{"formula": "SrScAgTe₂Se", "sg": "Cmc2₁", "xc": "PBEsol", "calculated energy gap [eV]": 0.37}
{"formula": "ZrCuSn", "sg": "P6₃mc", "case": "(112̄0) surface, film thickness 6.6 Å", "xc": "MACE-MPA-0 (machine-learned potential)", "surface formation energy [J m-2]": 1.32}
{"formula": "SrCF", "sg": "C2/m", "case": "(010) surface, 10.2 Å film", "xc": "r²SCAN+rVV10", "ionisation energy [eV]": 4.68}
{"formula": "HfTiN₂", "sg": "I4₁/amd", "case": "V_Hf⁰ center, 32-atom simulation cell", "xc": "PBEsol", "spectral reflectance at 589 nm [%]": 34.51, "589 nm refractive index": 1.118, "193 nm refractive index": 2.211, "Im(ñ) at 193 nm": 1.736}
{"formula": "Bi₂AsS₂", "sg": "C2/m", "case": "(010) surface, film thickness 8.1 Å", "xc": "PBEsol", "remark": "doubtful: the gap is so narrow that the bands may be crossed or inverted", "calculated energy gap [eV]": 0.07}
{"formula": "Au₂BrI", "sg": "P4₂cm", "case": "2D form, 2 ML", "xc": "TASK", "electron effective mass m* [mₑ]": 1.20}
{"formula": "Y₄BiTe₃", "sg": "Cmmm", "case": "V_Bi⁰ center, 32-atom simulation cell", "xc": "PBEsol", "average DOS within approximately ±0.4 eV of the Fermi level [states/eV per atom]": 0.558}
{"formula": "CdZn3Se3Te", "sg": "P3m1", "case": "(11-20) surface, 6.2 Å film", "xc": "r2SCAN", "electron affinity χ [eV]": 3.50}